Within r²SCAN+rVV10 on rev-vdW-DF2 geometries, one antimony atom on an unsupported 1H-TaS2 monolayer with a pair of sulfur vacancies stacked directly above one another in the two faces (remark: not checked against measurements; noisy, as this method makes the sheet falsely magnetic) is found to have a permeation barrier across the sheet, referenced to the landing site of 0.76 eV. An O atom (bonded to 2 In and 1 Zn; 3.02 Å from the defect) at an O vacancy holding two H (charge 0; as two H on metals; the missing O was bonded to 2 In and 1 Ga; nearest metals Ga at 1.8 Å, In at 2.1 Å, In at 2.4 Å, Ga at 3.4 Å and Zn at 3.5 Å) in amorphous indium gallium zinc oxide with an atomic ratio of In:Ga:Zn = 3:1:2 was studied in r2SCAN meta-GGA (remark: not checked against measurements; a learned potential made the glass; with the core hole its sign may differ), where its initial-state O 1s core-level binding energy shift relative to the O average in the defect-free film equals -0.36 eV and its initial-state contribution to the O 1s binding energy shift, referenced to the same atom with no defect present equals -0.35 eV. the H2NCH2CH2NH2-assisted aqueous reaction SiF3-N(SiH3)2 + H2O (Si–N cleavage, silicon nitride cluster model) (3 further explicit waters, etchant at 1 mol/L, associative path) was studied in ωB97M-V/C-PCM//B3LYP-D4 (remark: this method missed its lab check; no saddle was found, so a constrained structure stands in for it), where its ΔG of TS1 for Si-O bond formation at 25 °C with respect to the separate reactants equals 29.6 kJ mol⁻¹. Within HSE06 hybrid DFT, Ru_{Al} in ordered In0.75Al0.25As in P-43m, No. 215 (an ordered alloy) is found to have a highest stable charge q of 1 e and a lowest thermodynamically stable charge state of 0.00 e. Within HSE06 hybrid DFT, V_N near the SiO2/Si3N4 interface (6.2 Å into the amorphous Si3N4 from interface 2, at a site bonded to 3 Si) (remark: one site in one model; this method missed its lab check) is found to have a defect level (0/-1) above E_V of a-Si3N4 of 2.74 eV, a trap depth below the conduction band of amorphous Si3N4, 0/-1 transition of 1.71 eV, a defect level (0/-1) above E_V of a-SiO2 of 5.08 eV, a trap depth below the conduction band of amorphous SiO2, 0/-1 transition of 2.40 eV, a defect level (-1/-3) above E_V of a-Si3N4 of 3.25 eV and a trap depth below the conduction band of amorphous Si3N4, -1/-3 transition of 1.19 eV. Within rev-vdW-DF2, the reaction 8/3 IrAl(s) + Ir(acac)(CO)2(g) → 4/3 Al2O3(s) + 11/3 Ir(s) + 21/4 C(s) + 7/4 CH4(g) (acac: acetylacetonate) (remark: this method missed its lab check, putting depositions too far uphill) is found to have an electronic contribution to the reaction energy of -11.32 eV, a ΔG_rxn (200 °C, each gas at 1 bar) of -10.96 eV, a ΔG_rxn (300 °C, each gas at 1 bar) of -10.86 eV and a ΔG_rxn (400 °C, each gas at 1 bar) of -10.76 eV. the gas-phase dissociative ionization e⁻ + Ti(iPr)Cl3 → Ti(iPr)Cl2 + Cl⁺ + 2 e⁻ was studied in B2GP-PLYP-D3(BJ)//ωB97X-D3(BJ) (remark: not checked against measurements), where its thermochemical reaction threshold ΔE(0 K) equals 17.34 eV. CoSi2 deposition on silicon-terminated CoSi2(111) by thermal ALD with alternating pulses of Co[MeC(NMe)2]2 (first) and SiH3CH3 (doses: 10 Pa for 2 s then 100 Pa for 10 s, with 5 s purges, Me-amd: N,N'-dimethylacetamidinate) was studied in a mean-field microkinetic model on optB88-vdW//rev-vdW-DF2 (worse than guessing on published processes) (remark: this model missed its lab check; growth from the precursor alone may be false; the precursor already loosens a ligand as it lands; the model has no sink for the precursor's carbon, so any that stays limits growth; no growth of CoSi2, with solid C favoured; that may be false, as this functional puts deposition too far uphill), where its net areal density of Co atoms added per cycle at 100 °C equals 0.00 atoms/nm², its net areal density of Si atoms added per cycle at 100 °C equals 0.00 atoms/nm², its net areal density of Co atoms added per cycle at 200 °C equals 0.12 atoms/nm² and its net areal density of Si atoms added per cycle at 200 °C equals 0.11 atoms/nm². the gas-phase dissociative ionization e⁻ + GeMe3(NH2) → GeMe3⁺ + NH2 + 2 e⁻ was studied in CCSD(T)//ωB97X-D3(BJ) (remark: not checked against measurements), where its thermochemical reaction threshold ΔE(0 K) equals 10.18 eV. the gas-phase dissociative electron attachment e⁻ + GaH2Et → GaH2 + C2H5⁻ was studied in ωB97M-V//ωB97X-D3(BJ) (remark: not checked against measurements), where its thermochemical reaction threshold ΔE(0 K) equals 3.24 eV. SiH3(NMe2) adsorbed on a free monolayer of h-BN (coverage 0.74 per nm², intact) was studied in HSE06-D3//r²SCAN+rVV10 (remark: not checked against measurements), where its adsorption energy E_ads (negative = exothermic) equals -0.47 eV. adsorbed AlHI on Al/Co-terminated CoAl(110) was studied in RPBE//rev-vdW-DF2 (remark: the same calculation in rev-vdW-DF2 missed its lab check; some starts fell apart, so it may be short-lived), where its formation energy using bulk aluminum and the gas-phase HI molecule as references equals -2.71 eV. gaseous TeF3 (name: tellurium trifluoride) was studied in PBE0-D3(BJ)//ωB97X-D3(BJ) (remark: not checked against measurements), where its first vertical ionization energy equals 10.65 eV, its AIE equals 8.54 eV, its vertical EA equals 2.61 eV and its vertical detachment energy of the anion equals 3.14 eV. Within rev-vdW-DF2, the reaction Mo(EtCp)* → Mo* + (EtCp)* on Mo(110) is found to have a r(Mo···C) of the scissile bond in the transition structure of 3.28 Å, a ν_imag of the transition state (magnitude, slab frozen) of 71 cm⁻¹, a transition-state net Bader charge of the adsorbate of -1.12 e and a ZPE(TS) − ZPE(reactant state) of 0.04 eV. Within PBEsol on r²SCAN geometries, lanthanum interstitial in amorphous TiO2 (charge +3, Fermi level at mid-gap, mean over cells' lowest sites) (remark: not checked against measurements; a learned potential made the glass) is found to have an E_sol (ref. bulk La) of -8.70 eV and a solution energy referenced to the isolated La atom of -13.44 eV. a 0°-aligned HfS2-on-ZrS2 heterobilayer in the AbC AbC registry (sites lettered from the bottom, anions in capitals, strained to a common lattice) was studied in HSE06 on r²SCAN+rVV10 geometries (remark: not checked against measurements), where its absolute Γ-point VBM position (referenced to the vacuum above) equals -7.030 eV, its share of the VBM partial charge density in layer 1 from the bottom equals 68 %, its share of the VBM partial charge density in layer 2 from the bottom equals 32 %, its CBM at M vs. vacuum (top surface) equals -5.122 eV, its projected weight of the lowest-energy conduction band state on layer 1 from the bottom equals 97 % and its projected weight of the lowest-energy conduction band state on layer 2 from the bottom equals 3 %. An O atom (neighbours Zn at 1.87 Å (which has 3 O), Zn at 2.02 Å (5 O), Zn at 2.06 Å (4 O), Zn at 2.14 Å (5 O)) in amorphous In-Ga-Zn oxide (In:Ga:Zn = 1:1:4) (defect-free, quenched sample 1, 1 eV broadening, energy scale calibrated to ZnO's measured peak) was studied in r²SCAN with half a core hole (remark: not checked against measurements; a learned potential made the glass), where its O K-edge absorption intensity at the top of peak 1 of 4 (as a cross section) equals 0.97 Mb, its cross section at the 2nd of 4 maxima in the O K-edge NEXAFS equals 0.91 Mb, its σ_abs at the 3rd of 4 O K-edge peaks equals 0.93 Mb and its O K-edge XAS intensity at the top of peak 4 of 4 (as a cross section) equals 0.56 Mb. Within transition-state theory on CCSD(T)//PBE0-D3(BJ), the gas-phase reaction Sb(OiPr)3 + H2O → Sb(OH)(OiPr)2 + iPrOH (remark: not checked against measurements; the barrier from the reactants' complex may be much higher) is found to have a lg(k′/s⁻¹) at 200 °C and 100 Pa coreactant partial pressure, pseudo-first-order of -2.8, a lg(k′/s⁻¹) at 300 °C and 100 Pa coreactant partial pressure, pseudo-first-order of -2.0 and a lg(k′/s⁻¹) at 400 °C and 100 Pa coreactant partial pressure, pseudo-first-order of -1.4. Within r²SCAN-D4//ωB97X-D3(BJ), dissociative electron ionisation of isolated ZnCl2(PH3) (products: ZnCl2, PH3⁺, 2 e⁻) (remark: not checked against measurements) is found to have a thermochemical reaction threshold ΔE(0 K) of 10.14 eV. The reaction Hf(CF3COO)4* + 4 H* (on O) → Hf vacancy holding 4 H + Hf(CF3COO)4(g) at a top Hf atom (originally bonded to 6 O) on bare monoclinic HfO2(-111) (1.31 nm² cell) was studied in rev-vdW-DF2//r²SCAN+rVV10 (remark: not checked against measurements; a state may be metastable), where its energy required for desorption of the etch product equals 5.54 eV. Within PW6B95-D3(BJ)//ωB97X-D3(BJ), the gas-phase reaction MoCp2 + Si(NH2)4 → MoH(NHSi(NH2)3)Cp2 (second reactant: a molecular model of an amino group; surface modeled: silicon nitride) (remark: not checked against measurements) is found to have a ΔH‡(298 K) relative to separated reactants on the singlet surface of 47.5 kJ mol⁻¹. Within DLPNO-CCSD(T)/CBS//B3LYP-D4 plus ωB97M-V/SMD solvation, the aqueous reaction H2O + SiF2(OH)(CH2SiH3) → SiH3(CH3) + SiF2(OH)2 (undissociated molecules at 1 mol/L in pure water, no explicit solvent) (remark: checked against only a few measurements) is found to have a ΔG of reaction (25 °C) of -90.6 kJ mol⁻¹. Within r²SCAN+rVV10, one tin atom on an unsupported, defect-free monolayer of 1T-ZrS2 (where it lands) is found to have a QTAIM charge of Sn of 1.11 e, a nearest-neighbour Sn–S distance of 2.60 Å and a nearest-neighbour Sn–Zr distance of 3.42 Å. Within HISS, the C_{Si}–V_{Si} complex in diamond cubic elemental silicon (net spin 1 μB at charge -1 and 0 μB at charge -2) (remark: the spin is unsure; this method missed its lab check) is found to have a (2−/1−) level relative to the valence band maximum of 1.38 eV and a (2−/1−) level's depth below the conduction band minimum of 0.04 eV.